Calculated properties

Compound & Space group & Case & Theory & Remark & Result \\
\hline
amorphous indium gallium zinc oxide with an atomic ratio of In:Ga:Zn = 2:1:3 & - & O atom (bonded to 2 In and 1 Ga; to 1 In, 1 Ga and 1 Zn without the defect; 1.61 Å from the defect) at interstitial H (charge -1; as a hydroxyl; nearest metals Zn at 2.5 Å, Ga at 2.7 Å, Zn at 2.7 Å, In at 2.9 Å and In at 2.9 Å) & HSE06 on r²SCAN geometries & such values missed their lab check; a learned potential made the glass; it may ionize in a larger cell; metals trap two of the electrons, and in HSE06 such forms are almost never as stable as charge +1; includes a lasting rearrangement of the glass & NQCC C_Q for ¹⁷O -3.70 MHz \\
clean Si(111)-(2×2) adatom–rest-atom surface & - & reacted SiH2Cl2 (split into ClH2Si (on Si) and Cl (on Si)), adsorption density 0.65 nm⁻² & r²SCAN on r²SCAN+rVV10 geometries & the real surface's full reconstruction is left out; other products may be lower & vacuum-level shift upon adsorption (vs. the adsorbate-free surface) 0.18 eV \\
regular Al-O bond near the interface of Al$_{2}$SiO$_{5}$ on GaN(0001) & - & 1.4 Å into the amorphous Al2SiO5 from interface 1, the Ga face, (0001), of GaN against Al2SiO5, total charge 0, reaction: Al-O + H2 → Al-H + H-O & r²SCAN + transition-state theory with a kT/h prefactor & one path at one site in one model; the bonds that change differ from those named; not checked against measurements & log10 of the forward rate constant (s⁻¹) from the ZPE-corrected barrier at 125 °C -19.4; log10 of the forward rate constant (s⁻¹) from the ZPE-corrected barrier at 400 °C -6.0; log10 of the ZPE-corrected reverse rate constant in s⁻¹ at 125 °C 7.5; log10 of the ZPE-corrected reverse rate constant in s⁻¹ at 400 °C 10.0 \\
ferroelectric LiNbO3 & R3c & Mn on Nb's site & r²SCAN with HSE06 band edges & such peaks were too low in GaN; this method missed its lab check on levels & peak emission energy E$_{em}$ for hole capture at charge -2 (if radiative) 2.35 eV \\
SiO$_{2}$ layer on Si$_{0.75}$Ge$_{0.25}$(001) strained to match silicon in-plane & - & Si dangling bond (backed by two Si and one Ge, a centre of the Pb family) with added H near the interface, Si$_{0.75}$Ge$_{0.25}$ side of interface 1, d = 0.9 Å & r2SCAN & one site in one model; a lower structure may be missing; the same calculation in HSE06 missed its lab check & E$_{b}$(H) at constant q = 0 (vs. free H atom, E$_{b}$ > 0 means bound) 3.44 eV; binding energy relative to an isolated H atom (positive if bound) with the Fermi level at the valence band maximum of Si$_{0.75}$Ge$_{0.25}$ 3.44 eV; energy gain on capture of a neutral H atom from vacuum (Fermi level at the centre of the Si$_{0.75}$Ge$_{0.25}$ gap, positive if exothermic) 3.44 eV; energy gain on capture of a neutral H atom from vacuum (Fermi level at the Si$_{0.75}$Ge$_{0.25}$ conduction-band minimum, positive if exothermic) 3.21 eV \\
reaction Ni(CH3CH(CH3)NCHCHNC(CH3)CH3)* → Ni* + CH3CH(CH3)NCHCHNC(CH3)CH3* on Ni/Si-terminated NiSi(010) (axes b < a < c) & - & - & optB88-vdW//rev-vdW-DF2 & this method puts whole depositions too far uphill & reaction energy E$_{rxn}$, non-interacting separate adsorbates -0.14 eV \\
antipolar orthorhombic (Pbca) ZrO2 with uncompensated vacancies on 3.12% of the O sites & - & clamped to the polar phase's (001) plane at 0% biaxial strain, in its own lowest orientation, Zr32O62 cell & r²SCAN+rVV10 & - & crystal volume per cation-sublattice site 33.54 Å³; average in-plane normal stress, (σ$_{1}$ + σ$_{2}$)/2, tension positive 0.3 GPa \\
gaseous Sn(SiCl3)Cl3 & - & name: trichloro(trichlorosilyl)tin & G0W0@ωB97X-D3(BJ)//ωB97X-D3(BJ) & not checked against measurements & negative of the energy of occupied level 14 relative to vacuum, counted from the highest, degenerate levels grouped 25.7 eV; negative of the energy of occupied level 15 relative to vacuum, counted from the highest, degenerate levels grouped 26.1 eV; negative of the energy of occupied level 16 relative to vacuum, counted from the highest, degenerate levels grouped 27.2 eV \\
amorphous In-Ga-O with In:Ga = 1:2 & - & In atom (with a share of the trapped electrons; neighbours O at 2.11, 2.13, 2.15, 2.56 and 2.64 Å; nearest metal Ga at 2.71 Å; 1.66 Å from the defect) at an O vacancy (charge 0; the missing O was bonded to 1 In and 2 Ga; nearest metals Ga at 1.6 Å, In at 1.7 Å, Ga at 1.9 Å, Ga at 3.0 Å and Ga at 3.4 Å) & r²SCAN ΔSCF & not checked against measurements; a learned potential made the glass & E$_{B}$(In 3d) − ⟨E$_{B}$(In 3d, defect-free film)⟩ -0.02 eV \\
gas-phase dissociative electron attachment e⁻ + SbMe2(NEt2) → SbMe2⁻ + NEt2 & - & - & r²SCAN-D4//ωB97X-D3(BJ) & not checked against measurements & minimum energy thermochemically required for the reaction at 0 K 1.16 eV \\
an O vacancy with added 2 F near the interface of SiO2 on Si(001) (model 2) & - & 0.8 Å into the Si from interface 1 & HISS & one site in one model; not checked against measurements & passivation reaction energy ΔE$_{r}$ (products minus reactants, F$_{2}$ molecules as the atom reservoir, E$_{F}$ at mid-gap of Si) -7.66 eV; passivation reaction energy (negative if exothermic) from 2 HF, releasing H2 (Fermi level at mid-gap of Si) -1.58 eV \\
β-Si$_{3}$N$_{4}$(0001) (6.0 NH$_{2}$/nm², 6.0 NH/nm²) & - & Ta atom (in a molecule with no bond to the surface; bonded to 4 N) of intact adsorbed Ta(NtBu)(NEt2)3, adsorption density 0.67 nm⁻² & r²SCAN ΔSCF on r²SCAN+rVV10 geometries & not checked against measurements; less sure for a transition metal in a compound & core-level Ta 4f7/2 binding-energy shift (relative to Ta bonded to 4 N in gaseous Ta(NtBu)(NEt2)3) -0.57 eV; initial-state part of the Ta 4f7/2 shift (relative to Ta bonded to 4 N in gaseous Ta(NtBu)(NEt2)3) 0.10 eV; final-state (screening) part of the Ta 4f7/2 shift (relative to Ta bonded to 4 N in gaseous Ta(NtBu)(NEt2)3) -0.67 eV \\